Calculated properties

optB88-vdW//r2SCAN+rVV10 predicts that tricarbonyl(trimethylenemethane)ruthenium adsorbed on a full inhibitor layer of phenylphosphonic acid (bound by PhPO3H2 → PC6H6O3* + ½ H2; 4.5 per nm²), less one molecule per cell, on clean TiN (100) facet (A = 1.78 nm² per cell) (remark: not checked against measurements) has a molecular E_ads, negative for exothermic adsorption of -0.74 eV.
r2SCAN+rVV10 gives the reaction Ru(C6H6)(chd·H)* + H2 → RuH(C6H6)(chd·H)* + H* (with that H on an atom that held the fragment) on amorphous HfO₂ (6.7 OH per nm²) after chemisorption of Ru(C₆H₆)(chd) as O-Ru(C₆H₆)(chd·H)* at O-H* sites, with no ligand released (A = 1.19 nm² per cell) (remark: not checked against measurements; one patch of a glass that a learned potential made) an energy of the adsorbed products relative to the separated reactants of 0.45 eV.
transition-state theory on rev-vdW-DF2//r2SCAN+rVV10 predicts that the reaction Ru(EtCp)2 → Ru(EtCp)* + EtCp* (Ru(EtCp)2 = bis(ethylcyclopentadienyl)ruthenium) at a full inhibitor layer of butyltrihydroxysilane (bound by Si(nBu)(OH)3 → SiC4H11O3* + ½ H2; 5.4 per nm²) on bare Cu(111) (1.48 nm² cell, gas at 10 Pa) (remark: not checked against measurements; a surface atom is drawn up, over an unknown barrier; from a constrained structure, not a true saddle; the final products' energy is unknown; the reference layer relaxed to a lower form; with estimated vibrations) has a log10(r_net / s⁻¹) per site at 150 °C, competing reactions neglected of -49.5, a log10(r_net / s⁻¹) per site at 250 °C, competing reactions neglected of -40.1 and a log10(r_net / s⁻¹) per site at 350 °C, competing reactions neglected of -33.7.
transition-state theory on rev-vdW-DF2//r2SCAN+rVV10 gives the reaction O-H* + Ru(EtCp)2 → O-Ru(EtCp)* + EtCpH (Ru(EtCp)2 = bis(ethylcyclopentadienyl)ruthenium) at a full inhibitor layer of pivalic acid (bound by tBuCOOH + OH* → C5H9O2* + H2O; 2.8 per nm²), less one molecule per cell, on amorphous SiO2 with 4.1 OH per nm² (1.45 nm² cell, gas at 10 Pa) (remark: not checked against measurements; one patch of a glass that a learned potential made; the separated products may be too high; the slab has a lower form; with estimated vibrations) a log10(k_des/s⁻¹) of the gaseous product at 250 °C of 9.1.
r2SCAN+rVV10 gives the reaction [C9H15N2]* + Ru(EtCp)2 → EtCp* + [C9H15N2]Ru(EtCp)* (Ru(EtCp)2 = bis(ethylcyclopentadienyl)ruthenium) at a full inhibitor layer of 1,3-diisopropylimidazol-2-ylidene (bound by IiPr → C9H15N2* + ½ H2; 1.9 per nm²) on clean (0001) facet of Ru (A = 1.57 nm² per cell) (remark: not checked against measurements; from a constrained structure, not a true saddle) an apparent activation energy relative to the separated reactants of 5.84 eV and an activation barrier relative to the adsorbed state of 6.51 eV.
transition-state theory on optB88-vdW//r2SCAN+rVV10 predicts that WF6 adsorbed on a full inhibitor layer of butanethiol (bound by BuSH → C4H9S* + ½ H2; 6.1 per nm²), less one molecule per cell, on bare W(110) (1.48 nm² cell, gas at 10 Pa) (remark: not checked against measurements; the inhibitors move aside, over an unknown barrier; the reference layer relaxed to a lower form; with estimated vibrations) has a log10 of the equilibrium site occupancy (fraction of sites) by the intact molecule at 400 °C, neglecting reactions of -1.1.
transition-state theory on rev-vdW-DF2//r2SCAN+rVV10 gives the reaction MoO2Cl2 → MoO2Cl* + Cl* at a full inhibitor layer of bis(dimethylamino)dimethylsilane (bound by SiMe2(NMe2)2 → SiC4H12N* + C2H6N*; 1.3 per nm²) on pristine C54-TiSi₂(001) (A = 1.57 nm², P = 10 Pa) (remark: not checked against measurements; an upper limit; the slab has a lower form; with estimated vibrations) a log10(r_net / s⁻¹) per site at 250 °C, competing reactions neglected of 4.2, a log10(r_net / s⁻¹) per site at 400 °C, competing reactions neglected of 4.2 and a log10(r_net / s⁻¹) per site at 550 °C, competing reactions neglected of 4.1.
r2SCAN+rVV10 predicts that MoO2Cl2 adsorbed on a full inhibitor layer of phenylphosphonic acid (bound by PhPO3H2 → PC6H6O3* + ½ H2; 2.0 per nm²) on bare Mo(110) (1.54 nm² cell) has a closest approach of the molecule's Mo to any inhibitor O atom of 2.17 Å, a d(O_ads–Mo_surf), shortest of 2.04 Å, a vertical position of the precursor's Mo atom relative to the topmost non-hydrogen atom of the unperturbed layer, positive above of -0.8 Å and a Q_Bader(adsorbate) of -0.84 e.
transition-state theory on rev-vdW-DF2//r2SCAN+rVV10 (no better than guessing on published processes) gives the initial uptake of (2,4-dimethylpentadienyl)(ethylcyclopentadienyl)ruthenium with no inhibitor on native tungsten oxide, modeled as amorphous WO₃ with 4.1 OH groups per nm², relative to amorphous SiO₂ with 4.1 OH groups per nm² (precursor pressure of 10 Pa) (remark: this method missed its lab check on sticking probabilities; first steps on ideal surfaces, not a film's selectivity; one patch of a glass that a learned potential made; the slab has a lower form; this approach missed its lab check on selectivity; uptake on SiO2 is rough) a decades of uptake selectivity, oxidised W over SiO₂, at 250 °C of 6.7 and a decades of uptake selectivity, oxidised W over SiO₂, at 350 °C of 5.2.